First-principles data

r²SCAN+rVV10 shifted to the HSE06 gap run on ZnYRbSe3 (space group Cmcm, orthorhombic) finished: n_∞ = 2.29, ε_inf = 5.26, 589 nm refractive index = 2.42, birefringence Δn at long wavelengths = 0.119, 589 nm birefringence = 0.151, Abbe number = 13